Calculated properties

* LaPt3Al2 (space group P6/mmm), [0001]–[11-20] shear strain: +4.5%: LDA density of states within about 0.2 eV of the Fermi level 0.332 states/eV per atom
* Pt2CuZn5 (space group I4/mmm): vdW-DF-cx density of states within about 0.2 eV of the Fermi level 0.303 states/eV per atom